When an In atom (bonded to 5 O; 3.50 Å from the defect) at an O vacancy holding one H (charge -1; as H on metal; the missing O was bonded to 4 In; nearest metals In at 1.9 Å, In at 1.9 Å, In at 2.2 Å, In at 2.7 Å and In at 3.9 Å) in amorphous oxide with a metal composition of In:Ga:Zn = 4:1:1 is calculated with DFT (r2SCAN) (remark: such values missed their lab check, which had only other elements; a learned potential made the glass; it may ionize in a larger cell; metals trap two of the electrons, and in HSE06 such forms are almost never as stable as charge +1), the quadrupole coupling C_Q of ¹¹⁵In is 255 MHz and the field-gradient asymmetry η is 0.23. We ran a mean-field microkinetic model on optB88-vdW//rev-vdW-DF2 (worse than guessing on published processes) on thermal ALD of NiAl on Al-terminated NiAl(100) from Ni(Me-amd)2, then Al(CH3CH(CH2)CH3)3 (doses: 10 Pa for 2 s then 100 Pa for 10 s, with 5 s purges, Me-amd: N,N'-dimethylacetamidinate) (remark: this model missed its lab check; growth from the precursor alone may be false; the precursor already loosens a ligand as it lands; the model has no sink for the precursor's carbon, so any that stays limits growth; saturation is unsure, as dense layers rebuild the surface; unlimited, CVD-like growth from an endless supply of gas, off the film's composition, with solid C favoured; the co-reactant alone keeps depositing its own metal) and found that its net Al growth per cycle (100 °C) is 49 atoms/nm² and its net Ni growth per cycle (100 °C) is 7.3 atoms/nm².